At the rev-vdW-DF2//r2SCAN+rVV10 level, the etch reaction YF3(s) + 2 Hacac(g) → YF(acac)2(g) + 2 HF(g) of bulk crystalline YF3 (space group Pnma) (remark: only r2SCAN+rVV10 has a lab check's verdict) shows an overall reaction energy per atom removed of 3.07 eV.

At the r2SCAN+rVV10 level, the reaction Zr* + 4 F* + 4 SiH4(g) → Zr vacancy + ZrH4(g) + 4 SiH3F(g) at a top Zr atom (originally bonded to 6 F) on β-ZrF4 (100) surface (1.54 nm^2 surface supercell) (remark: this method missed its lab check on which materials etch) shows an overall reaction energy per atom removed of 8.51 eV.

According to rev-vdW-DF2//r2SCAN+rVV10, the reaction Mg* + 2 F* + 2 Al(CH3)3(g) → Mg vacancy + Mg(CH3)2(g) + 2 AlF(CH3)2(g) at a top Mg atom (originally bonded to 5 F) on MgF2(110) facet (1.58 nm^2 surface supercell) (remark: r2SCAN+rVV10 missed its lab check on which materials etch) has an overall reaction energy per atom removed of 5.34 eV.

At the HSE06-D3(BJ)//r2SCAN+rVV10 level, the reaction Cu* + 2 Cl* + HCOOH(g) → Cu vacancy + CuCl(HCOO)(g) + HCl(g) at a top Cu atom (originally bonded to 4 Cl) on CuCl2(001) facet (1.67 nm^2 surface supercell) (remark: r2SCAN+rVV10 missed its lab check on which materials etch; a lower magnetic state may exist; its electronic state is in doubt) shows an overall reaction energy per atom removed of 3.79 eV.

At the rev-vdW-DF2//r2SCAN+rVV10 level, the reaction Zr* + 4 F* + Hhfac(g) → ZrF3(hfac)(g) + HF(g) at the added Zr atom (originally bonded to 6 F) on β-ZrF4(100) bearing one additional ZrF4 unit (1.54 nm^2 surface supercell) (remark: r2SCAN+rVV10 missed its lab check on which materials etch) shows an overall reaction energy per atom removed of 1.36 eV.

At the RPBE//r2SCAN+rVV10 level, the reaction Mg* + 2 HCOOH(g) → Mg vacancy holding 2 H + Mg(HCOO)2(g) at a top Mg atom (originally bonded to 5 O) on bare MgO(100) (1.41 nm² cell) (remark: r2SCAN+rVV10 missed its lab check on which materials etch) shows an overall reaction energy per atom removed of 0.53 eV.

At the RPBE//r2SCAN+rVV10 level, the reaction Sn* + 4 F* + 2 CH4(g) → Sn vacancy + SnF2(CH3)2(g) + 2 HF(g) at a top Sn atom (originally bonded to 5 O and 1 F) on rutile SnO2(110) fluorinated to a coverage of 9.3 F atoms/nm² (1.29 nm^2 surface supercell) (remark: r2SCAN+rVV10 missed its lab check on which materials etch; sensitive to the slab's thickness) shows an overall reaction energy per atom removed of 3.66 eV.

At the RPBE//r2SCAN+rVV10 level, the reaction Al* + 3 F* + 2 Hhfac(g) → Al vacancy + AlF(hfac)2(g) + 2 HF(g) at a top Al atom (originally bonded to 2 O and 2 F) on a-Al2O3 with 7.2 F/nm² (1.11 nm^2 surface supercell) (remark: r2SCAN+rVV10 missed its lab check on which materials etch; one patch of a glass that a learned potential made; the surface is metastable, as it has a lower form) shows an overall reaction energy per atom removed of 1.29 eV.